Calculated properties

ordered MgSe0.75Te0.25 (Cm) by HSE06@PBE → calculated smallest direct gap 2.821 eV
ordered MoS1.5Se0.25Te0.25 (Pm) by HSE06@PBE → calculated smallest direct gap 1.646 eV
Cs2CdSe2O6 (R-3m) by MS2 → calculated smallest direct gap 4.591 eV
ordered Ge0.5Si2.5N4 (Pm), (001)-plane biaxial strain: -3%, cell clamped out of plane by HSE06@PBE → calculated smallest direct gap 6.169 eV